Simulation summary

adsorbed TiCl on Si-terminated C54-TiSi$_{2}$(111) | r²SCAN+rVV10//rev-vdW-DF2 (remark: the same calculation in rev-vdW-DF2 missed its lab check) | E$_{f}$ [reference phases: Ti(s), HCl(g), H$_{2}$(g)]: -2.52 eV
O-site Cl dopant in amorphous InGaZnO (In/Ga/Zn = 1/1/2), at an O site originally bonded to Zn at 1.98 Å, In at 2.11 Å, Zn at 2.13 Å, In at 2.21 Å, Fermi level at the conduction band minimum, against ½Cl2 and ½O2 | DFT (r2SCAN) (remark: a learned potential made the glass; not checked against measurements; one site in one model) | formation energy in charge state +1: 1.61 eV
Ir(MeCp) adsorbed on Ir(111) precovered with 5.0 O per nm², 1.61 nm² cell | RPBE//rev-vdW-DF2 (remark: the same calculation in rev-vdW-DF2 missed its lab check on clean surfaces) | E$_{f}$ [reference phases: Ir(s), CH$_{4}$(g), H$_{2}$(g)]: 6.87 eV
nitrogen substituting for oxygen in amorphous InGaZnO$_{4}$, at an O site originally bonded to Ga at 1.89 Å, Ga at 1.89 Å, In at 2.20 Å, Fermi level at the conduction band minimum, against ½N2 and ½O2 | HSE06 (relaxed in HSE06) (remark: a learned potential made the glass; not checked against measurements, and a related check on crystals missed; one site in one model) | formation energy in charge state +1: 5.17 eV | formation energy in charge state 0: 4.45 eV | formation energy in charge state -1: 3.81 eV
NH$_{2}$N adsorbate on Mo(321) | RPBE//rev-vdW-DF2 (remark: the same calculation in rev-vdW-DF2 missed its lab check) | formation energy referenced to gas-phase NH$_{3}$ and H$_{2}$: 0.62 eV
CCCC adsorbate on Ru(0001) | r²SCAN+rVV10//rev-vdW-DF2 (remark: the same calculation in rev-vdW-DF2 missed its lab check) | formation energy referenced to gas-phase CH$_{4}$ and H$_{2}$: 6.65 eV
Rh(cyclo[CH2CHCHCHCHCH])(EtCp) adsorbed on Rh(111) | optB88-vdW//rev-vdW-DF2 (remark: the same calculation in rev-vdW-DF2 missed its lab check) | E$_{f}$ [reference phases: Rh(s), CH$_{4}$(g), H$_{2}$(g)]: 10.55 eV
molecular O$_{2}$ interstitial defect in a-Ga$_{2}$O$_{3}$, at a site beside a void where it rests at charge 0 as a triplet O2 molecule, with O bonded to no metal, and O bonded to no metal, Fermi level at the conduction band minimum, against O2 gas | HSE06 (relaxed in HSE06) (remark: a learned potential made the glass; not checked against measurements, and a related check on crystals missed; without dispersion; one site in one model) | formation energy in charge state 0: 0.66 eV | formation energy in charge state -1: -0.28 eV | formation energy in charge state -2: -1.30 eV
Al(C$_{2}$H$_{5}$)(acetylacetonate) adsorbed on Al/Rh-terminated RhAl(110), acac: acetylacetonate | r²SCAN+rVV10//rev-vdW-DF2 (remark: the same calculation in rev-vdW-DF2 missed its lab check) | reaction energy to form it from solid aluminum and gaseous CH$_{4}$, H$_{2}$O and H$_{2}$: 3.41 eV
O vacancy near the amorphous Al$_{2}$O$_{3}$/amorphous InGaZnO$_{4}$ interface, 1.2 Å into the amorphous Al2O3 from interface 1, at a site bonded to 2 Al + 1 Ga, Fermi level at the VBM of amorphous InGaZnO4, against O2 molecules | DFT (r2SCAN) (remark: one site in one model; includes a wider rearrangement of the stack; not converged with the cell's size; a lower structure may be missing; not checked against measurements) | defect formation energy in charge state +2: 0.12 eV
SiFI* on Si-terminated NiSi$_{2}$(111) | r²SCAN+rVV10//rev-vdW-DF2 (remark: the same calculation in rev-vdW-DF2 missed its lab check; some starts fell apart, so it may be short-lived) | E$_{form}$ using HF, SiH$_{4}$, HI and H$_{2}$ gases as references: -2.30 eV
nitrogen incorporated in place of oxygen in an amorphous In-Ga-O network (In-to-Ga ratio of 1 to 1), at an O site originally bonded to Ga at 1.82 Å, Ga at 2.01 Å, In at 2.16 Å, In at 2.20 Å, Fermi level at the conduction band minimum, against ½N2 and ½O2 | DFT (r2SCAN) (remark: a learned potential made the glass; not checked against measurements, and a related check on crystals missed; one site in one model; includes a lasting rearrangement of the glass) | formation energy in charge state -1: 4.24 eV